Simulation summary

compound	case	functional	remark	result
clean Mo(110) surface	surface Mo atom (bonded to 2 H and 10 Mo, and to Si of the adsorbate; 0.1 Å above the adsorbate-free surface's top heavy atom; one of 2 alike) beside reacted SiH4 (split into SiH (on Mo) and 3 × H (on Mo)), surface coverage 0.89 nm⁻²	r²SCAN on r²SCAN+rVV10 geometries	other products may be lower	Bader charge of Mo (ground state) 0.24 e; Bader charge of Mo (with the core hole, counting its charge) -0.24 e; range of the initial-state Mo 3d5/2 shifts over the like atoms (highest less lowest) 0.18 eV
Mo adatom on free-standing single-layer 1H-MoS2 containing three empty S columns about one ring	at the relaxed adatom position	r²SCAN+rVV10	-	Bader charge of Mo 0.29 e; Hirshfeld moment of Mo 0.00 μB; net spin moment 0 μB; shortest Mo-Mo distance 2.44 Å; shortest Mo-S distance 2.58 Å